Simulation summary

crystal	symmetry	theory	result
AuCr2S4	Fd-3m	r2SCAN	magnitude of the Cr spin magnetic moment with spin-orbit coupling 2.72 μ_B; total spin mag. moment incl. SO coupling 5.31 μB per formula unit
Cs2PuI2Br4	I4/mmm	r2SCAN+rVV10	magnitude of the Pu spin magnetic moment with spin-orbit coupling 4.10 μ_B
PtVO4	I41md	r2SCAN	magnitude of the V spin magnetic moment with spin-orbit coupling 0.84 μ_B
K3MnPu2Se6	C2/m	r2SCAN+rVV10	magnitude of the Mn spin magnetic moment with spin-orbit coupling 4.47 μ_B; magnitude of the Pu spin magnetic moment with spin-orbit coupling 4.36 μ_B; total spin mag. moment incl. SO coupling 13.72 μB per formula unit
Ta2Co2Rh	P4/mbm	r2SCAN	magnitude of the Co spin magnetic moment with spin-orbit coupling 0.57 μ_B
Ra2CuHgO4	P4/mmm	r2SCAN+U	magnitude of the Cu spin magnetic moment with spin-orbit coupling 0.56 μ_B
YbSbO4	P-1	r2SCAN	magnitude of the Yb spin magnetic moment with spin-orbit coupling 0.86 μ_B; total spin mag. moment incl. SO coupling 0.92 μB per formula unit
Ba4Ru3OsO12	R-3m	r2SCAN	magnitude of the Os spin magnetic moment with spin-orbit coupling 0.95 μ_B